How well do first-principles methods describe arsenopyrite-type RuSbTe (P21/c)?

Band gap
- calculated, GW (G0W0 from r2SCAN): 0.91 eV
- calculated, DD-RSH-CAM+SOC: 1.36 eV
- calculated, r2SCANh: 1.15 eV
- calculated, LDA: 0.68 eV
- calculated, WC: 0.72 eV
- calculated, vdW-DF3-opt2: 0.71 eV
- calculated, PBEsol+DMFT: 0.78 eV
- calculated, PBE: 0.68 eV
- calculated, PBEsol: 0.68 eV
- calculated, G0W0 with spin-orbit coupling: 0.92 eV
- calculated, r2SCAN+rVV10: 0.71 eV
- calculated, HSE06: 1.09 eV
- calculated, optB86b-vdW: 0.63 eV
- calculated, r2SCAN: 0.70 eV
- expt.: 0.5 eV

Density
- calculated, r2SCAN+rVV10: 8.8 g/cm³
- calculated, PBEsol: 8.923 g/cm³
- calculated, r2SCANh: 8.82 g/cm³
- calculated, optB86b-vdW: 8.69 g/cm³
- calculated, r2SCAN: 8.7 g/cm³
- expt.: 8.87 g/cm³ (arsenopyrite type, 298 K, X-ray density)